Simulation summary

- monoclinic Ba₂O₃H₂ (C2/m): the RPA on formation and cohesion (on r2SCAN's orbitals) random-phase-approximation (RPA) formation energy -2.16 eV/atom, E_coh (RPA) 4.39 eV/atom
- hexagonal Laves phase Ru₂Sc: r²SCAN net magnetization 0.00 μB/atom
- Sr3Fe2O5 (Immm), start: r²SCAN+U: spin-polarised G0W0@r2SCAN+U lowest empty d level relative to the conduction band minimum (G0W0 on top of r²SCAN+U) 1.75 eV
- orthorhombic Al₂Fe₃Si₄ (Cmcm), (150) slab, no spin: r²SCAN vacuum work function 4.76 eV
- orthorhombic Be₃Mn₂B₂ (Cmmm): r²SCAN V/N 8.3 Å³/atom
- tetragonal La₂SrTe₄ (I-42d), (112) slab: r²SCAN surface energy σ 0.49 J m-2
- sarcopside Fe₃P₂O₈ (P2₁/c): derived from the RPA on the spins' coupling (on r2SCAN+U's orbitals) E_FM − E_AFM for the lowest antiparallel configuration (RPA) 7 meV per magnetic atom
- ScAsTe (Pnma), light: sun, lifetime: 10, gap: HSE06, bands: semilocal: HSE06, with r2SCAN's spin-orbit correction computed band-gap energy (E_g) in the PV cell 0.48 eV
- hexagonal IrFe₅ (P-62m), double counting: fixed, bands: pbesol, kelvin: 600: PBEsol+DMFT at 600 K with a fixed double counting magnetic-ion share of the DMFT DOS at the gap edge where that share is smaller (0 if gapless or if a wide band sets the gap) 0.00 %, site-averaged persistent magnetic moment μ_Fe in DMFT 1.72 μ_B
- chalcopyrite MgSiAs₂: r2SCAN+rVV10 ΔE_f -0.41 eV/atom
- orthorhombic ScGdO₃: HSE computed E_g^dir 6.22 eV, computed band-gap energy (incl. SOC) 6.19 eV, ρ_calc 6.65 g/cm^3, signed distance to the hull of all other phases (positive above) 8 meV atom⁻¹ [experiment: density 6.638 g/cm³ (perovskite, from unit-cell volume)]
- MgSn(BO3)2 (R-3): HSE computed E_g^dir 5.93 eV, computed band-gap energy (incl. SOC) 5.84 eV
- tetragonal InAuI₄ (I-4), (100) slab: r2SCAN+rVV10 surface energy σ 0.14 J m-2
- hexagonal GaV₄C₂ (P6₃/mmc): r²SCAN ρ_calc 6.24 g/cm^3, signed distance to the hull of all other phases (positive above) -1 meV atom⁻¹, E_coh 5.83 eV/atom, N(E_F) 0.46 per eV per atom
- Ba4Ta2O9 (P63/m): r²SCAN rigidity modulus 35 GPa, Young modulus 91 GPa
- monoclinic NaSbI₄ (P2/c): HSE computed E_g^dir 2.69 eV
- cubic AcAs (Fm-3m): HSE computed E_g^dir 0.73 eV
- monoclinic BaSeF (C2/m): r2SCAN+rVV10 net magnetization 0.00 μB/atom
- ScHf4NbSi4 (Pm), (012) surface: r²SCAN surface energy σ 2.06 J m-2
- Hf4Os5Al (P4/mmm): r²SCAN rigidity modulus 125 GPa, Young modulus 319 GPa
- orthorhombic TeSeO₄ (Ima2), (10-1) slab: r²SCAN surface energy σ 0.40 J m-2
- trigonal Ir₂AlO₆ (P321): r²SCAN (remark: the magnetic order is undecided) maximum local magnetic moment 0.46 μ_B, net magnetization 0.00 T, absolute DOS spin polarization at E_F 0.00 %, FM stabilisation energy against the most favourable competing order -3 meV per magnetic atom
- orthorhombic NaCN₂H (Pbcm): the RPA on formation and cohesion (on r2SCAN's orbitals) E_coh (RPA) 4.27 eV/atom, random-phase-approximation (RPA) formation energy -0.27 eV/atom
- Cs2K5O2Br3 (I4/mmm): r2SCAN+rVV10 ρ_calc 3.23 g/cm^3, signed distance to the hull of all other phases (positive above) 0 meV atom⁻¹, E_coh 2.99 eV/atom
- Mg2SiO4 (P-3m1): r²SCAN r2SCAN high-frequency relative permittivity 2.71
- rhombohedral ordered ScSe₀.₅S₀.₅ (R3m): r²SCAN V/N 19.0 Å³/atom
- monoclinic BiCaBaF₇ (P2₁/c): r2SCAN+rVV10 ρ_calc 5.76 g/cm^3, signed distance to the hull of all other phases (positive above) 64 meV atom⁻¹, E_coh 4.91 eV/atom
- orthorhombic AuY₂S (Cmcm): GGA-PBEsol bulk elastic modulus 96 GPa
- hexagonal Ti₁₀Si₃As₃ (P-62m): r²SCAN ρ_calc 5.26 g/cm^3, signed distance to the hull of all other phases (positive above) 15 meV atom⁻¹, E_coh 5.23 eV/atom, N(E_F) 0.67 per eV per atom
- orthorhombic SnAuNi (Pnma): r²SCAN net magnetization 0.00 μB/atom
- rucklidgeite (Bi₂PbTe₄): vdW-DF-cx ρ_calc 7.99 g/cm^3, signed distance to the hull of all other phases (positive above) -4 meV atom⁻¹ [experiment: density 7.92 g/cm³ (trigonal)]
- tetragonal BeMgTe₂ (I-42d): diffusion Monte Carlo on cohesion (with LDA's fixed nodes) E_coh (DMC) 3.18 eV/atom